First-principles data

Compound	Symmetry	System	Functional	Result
Ca₁₅Mg₆Sb₄As₂S₁₂	P3	(10-11) slab	r2SCAN+rVV10	surface formation energy 0.64 J/m2
CaGaB₃O₇	Cmme	-	hybrid DFT (HSE06)	calculated VBM–CBM gap 6.76 eV
Ca₃Zn₃Te₂O₁₂	Ia-3d	-	DD-r2SCANH with spin-orbit coupling	excess of the smallest direct bandgap over the fundamental bandgap at the DD-r2SCANH level 0.00 eV
NaCaHO	Cm	-	r2SCAN+rVV10	shear modulus G 44 GPa; elastic modulus 104 GPa
CuInMo₂O₈ (copper indium molybdenum oxide)	P-1	-	hybrid DFT (HSE06)	calculated VBM–CBM gap 2.99 eV
Ag3HgRu4O12	C2/m	-	DFT (r2SCAN)	volume 13.1 Å3/atom
Cs2HfO3	Pnma	(010) surface	r2SCAN+rVV10	surface formation energy 0.35 J/m2
Co2Ni2Cu	P-3m1	-	DFT (r2SCAN)	heat of formation 0.01 eV per atom